Crystal & Symmetry & System & Theory & Remark & Work function [eV] \\
\hline
YRhGa & Pnma & (010) surface, 6.4 Å film & HSE06 & - & 3.5 \\
RuNiCuAl2 & I4mm & (110) surface, 8.4 Å film & TM & - & 4.9 \\
rhombohedral IrPd$_2$Sn$_4$ & R$\bar{3}$m & (11$\bar{2}$0) surface plane, thickness t = 10.5 Å & rev-vdW-DF2 & - & 4.6 \\
orthorhombic RuNiAl & Cmcm & (001) surface plane, thickness t = 9.4 Å & r2SCAN & - & 4.7 \\
Zr2TaS6 & - & sheet & r2SCAN & - & 5.3 \\
Hf2Ni4ZnIn & P-3m1 & (10-10) surface, 10.8 Å film & r2SCAN & - & 3.9 \\
monoclinic wolframite-type CuWO$_4$ & P2/c & (001) surface plane, thickness t = 7.5 Å & AM05 & not the ground state; doubtful & 7.4 \\
tetragonal Sc$_3$SiN & P4/mbm & (100) surface plane, thickness t = 9.1 Å & BEEF-vdW & - & 2.8 \\
ReMo$_{2}$WSe$_{8}$ & Pm, #6 & 2D form, 1 layer & rVV10 & - & 4.0 \\
Fe$_4$Ni & - & (10-11) film, roughly 8 Å in thickness, a {733} face of the cubic parent, outermost iron substituted with ruthenium & PBEsol & - & 4.7 \\
tetragonal Ba$_2$CuO$_4$ & I4/mmm & (001) surface plane, thickness t = 6.4 Å & r2SCAN+D3(BJ)-ATM & - & 3.2 \\
monoclinic Au$_2$Ag$_3$Zn$_6$ & C2/m & (100) surface plane, thickness t = 12.5 Å & v2-sregTM & doubtful & 4.4 \\